According to SevenNet-0 (machine-learned potential), silver thioarsenate (Ag3AsS4) (space group I-42m, #121) has an elastic constant C44 of 9.44 GPa, a Poisson's ratio (Voigt–Reuss–Hill average) of 0.423, a longitudinal sound velocity vl (polycrystalline) of 3.541 km/s, a transverse sound velocity vt of the polycrystalline aggregate of 1.296 km/s and a ΘD (elastic) of 153.1 K.
At the optPBE-vdW level, RhSc2Zn (space group Fm-3m, #225) shows a softest optical mode frequency at q = 0 (negative if unstable) of 87.98 cm⁻¹.
At the GGA-PBEsol level, AuS2Sb (space group P-1, #2) (remark: doubtful) shows a low-frequency dielectric constant of 17.6.
At the HSE12 level, Ba3GeO5 (space group P-43m) shows a softest optical mode frequency at q = 0 (negative if unstable) of 61.02 cm⁻¹.
At the GGA-PBEsol level, Cd2HgMg2Te5 (space group R3m, #160) (at a pressure of 1.5 GPa) shows an average volume per atom of 32.7 Å^3/atom.
At the r²SCAN level, AlC2Hf4P (space group P-6m2, #187) (same cell size and shape as Hf4InPC2) shows a DOS near EF (about ±0.2 eV) of 0.371 states/eV per atom.
At the LDA level, ScNbP2 (space group R-3m) shows a DOS near EF (about ±0.2 eV) of 0.399 states/eV per atom and a mean Fermi velocity ⟨vF⟩ of 4.630 10⁵ m/s.
At the r²SCAN level, c-zirconium(IV) nitride (space group I-43d, #220) ((001) biaxial strain, ε = -1%) (remark: without LO-TO splitting) shows a maximum zone-center phonon frequency (no LO-TO splitting) of 683 cm⁻¹.
At the GGA-PBEsol level, Ag3AsO4 (space group P-43n) (+3% biaxial strain in the (001) plane, other dimensions held) shows a softest optical mode frequency at q = 0 (negative if unstable) of -51.15 cm⁻¹.
At the r2SCAN+rVV10 level, CrMoCo8 (space group P4/m) (remark: doubtful) shows a DOS near EF (about ±0.2 eV) of 0.833 states/eV per atom, a degree of spin polarisation around EF of -64.99 % and a maximum local spin moment of 2.520 μB.
According to GGA-PBEsol, Ga2LaN5Sc2 (space group R-3m, #166) has an average volume per atom of 11.6 Å^3/atom.
According to GW (G₀W₀@r2SCAN), Ag2Ga2S3Te (space group C2, #5) has a calculated energy gap of 1.95 eV.
According to HSE06+BSE, strontium orthosilicate (Sr2SiO4) (space group Fddd, #70) has a refractive index at λ = 589 nm from the Bethe–Salpeter equation of 1.768. Experimentally, Sr2SiO4 (phase not stated) has a refractive index of 1.758 (at 589 nm, greatest principal value).
At the PET-OMAD-S (machine-learned potential) level, AsGa2In2N3 (space group Pmm2, #25) ((010) biaxial strain, ε = +1.2%) shows an average volume per atom of 16.0 Å^3/atom.
According to GGA-PBEsol, Cs3F2I (space group P-3m1, #164) (remark: without LO-TO splitting) has a maximum zone-center phonon frequency (no LO-TO splitting) of 191 cm⁻¹.
According to PET-OMat-S (machine-learned potential), MnOsAl (space group P4/nmm) (-1% uniaxial strain along [100]) has a total energy per atom referenced to zero strain of 1.151 meV/atom and an axial stress under uniaxial loading (tensile positive) of -2.917 GPa.